Computed values

crystal & space group & case & theory & remark & result \\
\hline
a-MoO₃ with 4.1 OH/nm² (Mo native oxide model) & - & inhibitor layer of ethanol (bound by EtOH + OH* → C2H5O* + H2O), 1.46 nm² cell & rev-vdW-DF2//r2SCAN+rVV10 & r2SCAN+rVV10 missed its lab check on layers' densities and losses; one patch of a glass that a learned potential made & saturation density of molecules, until sites are exhausted or further molecules bind over 0.6 eV more weakly than the first 3.4 molecules per nm² \\
second transition state in the aqueous oxidation of the Si-Si bond of SiH(OH)2-SiH3 (a cluster model of silicon) by HO2⁻ & - & 3 further explicit waters, etchant at 1 mol/L, multistep oxidation; at this point: Si-O forms, Si-Si breaks, O-O breaks and H transfer & B3LYP-D4/C-PCM & - & silicon–silicon separation along the bond to the leaving group 2.439 Å; magnitude of the imaginary vibrational frequency 395 cm-1 \\
peroxide state of self-trapped holes (charge +2) in amorphous In-Ga oxide with cation ratio In:Ga = 1:5 & - & on atoms within a few Å of an O site at the top of the valence band, originally bonded to Ga at 1.84 Å, Ga at 1.89 Å, Ga at 1.95 Å & HISS & a learned potential made the glass; not checked against measurements, and a related check on crystals missed; one site in one model & (+2/0) transition level below the conduction band 2.41 eV; (+2/0) transition level above the valence band 1.72 eV \\
the gas-phase dissociative ionization e⁻ + Cu(acac)(N2) → Cu(N2) + acac⁺ (rearranged) + 2 e⁻ & - & acac: acetylacetonato & ωB97M-V//ωB97X-D3(BJ) & not checked against measurements; a ligand is only loosely held, with no true bond & minimum energy thermochemically required for the reaction at 0 K 12.34 eV \\
TiN(111) covered by a complete O layer continuing the N sublattice, with H on one third of the O atoms & - & reaction pyridine → C5H4N* + H* (by C-H scission), 0.93 nm² cell & optB88-vdW//r2SCAN+rVV10 & not checked against measurements & reaction energy to the adsorbed products, relative to the separated reactants 0.93 eV \\
a-Si₃N₄ with 4.3 NH₂/nm² and 4.3 NH/nm² & - & Hf(NO3)4 adsorbed on a full inhibitor layer of acetylacetone (enol) (bound by Hacac + NH2* → C5H7O2* + NH3; 3.4 per nm²), less one molecule per cell,, 1.16 nm² cell & transition-state theory on rev-vdW-DF2//r2SCAN+rVV10 & not checked against measurements; one patch of a glass that a learned potential made; the slab has a lower form; with estimated vibrations & Arrhenius activation energy for molecular desorption (250 °C) 1.43 eV; lg(k_des/s⁻¹), molecular desorption, T = 150 °C 3.5; lg(k_des/s⁻¹), molecular desorption, T = 250 °C 6.8; lg(k_des/s⁻¹), molecular desorption, T = 350 °C 9.0 \\
protolytic equilibrium [Ru(C₂H₅O₇P₂)(H₂O)₄] ⇌ [Ru(C₂H₅O₇P₂)(OH)(H₂O)₃]⁻ + H⁺ in aqueous medium & - & ligand, in any protonation state: 1-hydroxyethane-1,1-diphosphonate & PBE0-D3(BJ)/SMD//B3LYP-D4 with no outer waters and a literature proton hydration energy & the same calculation in ωB97M-V/SMD missed its lab check; the method's mean absolute error on like measurements is 4.1 log units & acid dissociation exponent at 25 °C 4.1 \\
gas-phase dissociative electron attachment e⁻ + InMe(OH) → InMe + OH⁻ & - & - & ωB97M-V//ωB97X-D3(BJ) & not checked against measurements & minimum energy thermochemically required for the reaction at 0 K 0.73 eV \\
amorphous InGaZnO4 of low density (4.75 g/cm³) & - & In atom (bonded to 5 O; 2.58 Å from the defect) at interstitial H (charge -1; as a hydroxyl; nearest metals Zn at 2.4 Å, In at 2.6 Å, In at 2.6 Å, In at 2.9 Å and Zn at 3.2 Å) & r²SCAN & not checked against measurements; a learned potential made the glass; it may ionize in a larger cell; metals trap two of the electrons, and in HSE06 such forms are almost never as stable as charge +1; without the cell's charged background, about 0.2 eV higher per unit of positive charge; with the core hole its sign may differ & initial-state chemical shift of the In 1s binding energy from its mean in the defect-free film 0.35 eV; initial-state In 1s core-level binding energy shift relative to the same atom in the defect-free structure 0.09 eV \\
one V atom on defect-free freestanding single-layer 1T-SnS₂ & - & - & r2SCAN+rVV10 & not checked against measurements; assumes that the spin changes freely & cross-layer diffusion barrier starting at the landing site 2.45 eV; permeation barrier across the sheet, referenced to the lowest-energy site 4.42 eV \\
an isolated pair of neutral He and Pb atoms & - & lowest electronic state found, positive if the Pb end is positive & scalar-relativistic r2SCAN & - & electric dipole moment at an internuclear distance of 0.1 Å -0.21 D; electric dipole moment at an internuclear distance of 0.125 Å -0.20 D; electric dipole moment at an internuclear distance of 0.15 Å -0.21 D; electric dipole moment at an internuclear distance of 0.2 Å -0.29 D; electric dipole moment at an internuclear distance of 0.25 Å -0.43 D; electric dipole moment at an internuclear distance of 0.3 Å -0.56 D \\
an O vacancy in a stack of amorphous Ta2O5 between TiN(001) electrodes & - & 3.9 Å from the electrode's outer plane at interface 1, in the amorphous Ta2O5, at a site bonded to 2 Ta, 8.6×10¹³ per cm² & LAK & one site in one model; not checked against measurements & formation energy at the Fermi energy of the electrode, using the O₂ molecule as the chemical potential reference 5.39 eV; scavenging energy to move this site's O into the electrode (negative if favourable), on an inner site of the electrode's N, which is pushed towards the interface or into it 5.94 eV; O scavenging energy, site to pre-existing electrode N vacancy (negative if favorable) 0.77 eV; energy to move O from this site to the nearer interface (negative if favorable) 1.96 eV \\
ordered Hf₀.₅Zr₀.₅O₂ & P2₁ & Na interstitial (Naᵢ), an ordered alloy & r2SCAN with HSE06 band edges & the carriers may be the host's own; a lower state may be missing; a further charge may be stable & most positive stable charge state 1 e; lowest thermodynamically stable charge state 0.00 e \\
reaction ring-C6* → chain-C6* on Ru/Si-terminated CsCl-type RuSi(110) & - & chain-C6: a chain of bare carbon atoms, ring-C6: a ring of bare carbon atoms & harmonic transition-state theory on r2SCAN+rVV10//rev-vdW-DF2 & the same calculation in rev-vdW-DF2 missed its lab check on barriers & decadic logarithm of the backward rate coefficient in s⁻¹ at 300 °C -0.3 \\
Al-doped wurtzite Ga₀.₇₅Sc₀.₂₅N with Al on 25% of cation sites & - & stress-free, one quasi-random Ga24Sc12Al12N48 cell, uniform polarization reversal through the layered hexagonal structure & r²SCAN & not checked against measurements & energy barrier to polarisation reversal, ΔE_b 234.1 meV per formula unit; energy offset of the reversed-polarization state from the starting state, without dopant migration 1.9 meV per formula unit \\
the gas-phase dissociative ionization e⁻ + ReO3F → ReO3 + F⁺ + 2 e⁻ & - & - & CCSD(T)//ωB97X-D3(BJ) & not checked against measurements; some of this molecule's thresholds have a large triples correction & minimum energy thermochemically required for the reaction at 0 K 22.71 eV \\
HF-modified H-Si(111) (originally one H on each top Si, 0.9 HF/nm² added) & - & recoil ejection of SiF from the surface, kick along the outward normal to the group SiF as a whole, which has 3 Si-Si bonds to the surface and whose Si lies 1.63 Å below the highest atom, 1.15 nm² cell at 0 K, one trajectory after a recoil of 9.024 eV & r2SCAN molecular dynamics & - & largest force drawing SiF back toward the surface 4.69 eV/Å; SiF displacement along the outward normal at peak force 1.16 Å; outgoing polar angle θ_out of SiF at the point of escape 1 °; surface-parallel component of the SiF translational energy at escape 0.00 eV; internal kinetic energy E_kin,int of SiF on clearing the surface 0.01 eV; total kinetic energy of the slab atoms at the moment the SiF comes clear 0.84 eV \\
P21/c HfO₂ with 18.8% of the cations replaced by Yb, charge-balanced by O vacancies at 4.69% site concentration & - & stress-free, one quasi-random Hf26Yb6O61 cell & HSE06 & not checked against measurements; 4f levels left out & calculated E_gap (counting any defect levels) 5.30 eV \\
CoSi & P213 & interstitial F & r2SCAN + defect scattering theory & not checked against measurements; only the initial slope, as a whole at.% may add far less; may not be converged with the cell's size; it's magnetic in only some functionals & dilute-limit defect resistivity per at.% 1470 μΩ cm per at.% \\
clean W(110) surface & - & reaction HfCp2Me2 → Hf(C5H5)2Me* + Me* (HfCp2Me2 = bis(cyclopentadienyl)dimethylhafnium) at a full inhibitor layer of 3-hexyne (bound by hexyne → C6H9* + ½ H2; 3.4 per nm²), 1.48 nm² cell, gas at 10 Pa & transition-state theory on optB88-vdW//r2SCAN+rVV10 & not checked against measurements; a product has no bond to the surface, and might desorb; with estimated vibrations & log10 of the back-reaction rate constant in s⁻¹ at 250 °C -0.6 \\
gas-phase reaction ZnH(NH2) → Zn + NH3 & - & - & CCSD(T)//PBE0-D3(BJ) & not checked against measurements & heat of reaction at 298 K (ΔH, negative if exothermic) 9.7 kJ/mol \\
(Mg, Ta) co-doped layered hexagonal GaN with 33.3% Mg and 16.7% Ta on the cation sites, layers held flat & - & stress-free, one quasi-random Ga24Mg16Ta8N48 cell & LDA & the same calculation in HSE06 missed its lab check & calculated E_gap (counting any defect levels) 1.48 eV \\
rock salt Ga0.75Sc0.25N with compensating vacancies on 2.08% of the cation sites and compensating vacancies on 2.08% of the N sites & - & stress-free, one quasi-random Ga35Sc12N47 cell & r2SCAN+rVV10 & - & V per cation 19.84 Å3 \\
gas-phase reaction Ru(C2H5)Cp(CO)2 + SiCl(OSiH3)3 → RuCpCl(CO)2 + Si(OSiH3)3(CH2CH3) & - & second reactant: a molecular model of a chloride; surface modeled: silica & ωB97X-D3(BJ) & - & distance between the newly bonded Ru and Cl atoms in the first product 2.37 Å; Mayer's bond order for the new ruthenium-chlorine bond in the first-listed product 0.89; Hirshfeld partial charge on the Ru atom of the first product 0.33 e; length of the newly formed Si–C bond in the second product 1.84 Å; Mayer bond order of the second product's new silicon–carbon bond 1.16; Si Hirshfeld charge (reaction site, product 2) 0.56 e \\